Calculated properties

Within RPBE, Cu/Rh(111) (single adatom, B step, triangular microfacet) (remark: the same calculation in r2SCAN+rVV10 missed its lab check on metal adatoms) is found to have an adsorption energy of the adatom attached to the step from the lower terrace, free-atom reference (negative = bound) of -3.099 eV. one adsorbed Ir atom at an A-type step (square microfacet) of Ir(111) with an alternating Ir–W step edge was studied in r2SCAN+rVV10 (remark: this method missed its lab check on metal adatoms; the added element's arrangement is assumed), where its adsorption energy of the adatom attached to the step from the lower terrace, free-atom reference (negative = bound) equals -7.520 eV. a single Cu adatom at an Ni-substituted B-type step of Cu(111), with every second edge atom replaced by Ni was studied in RPBE (remark: the same calculation in r2SCAN+rVV10 missed its lab check on metal adatoms; the added element's arrangement is assumed), where its adsorption energy of the adatom attached to the step from the lower terrace, free-atom reference (negative = bound) equals -2.882 eV.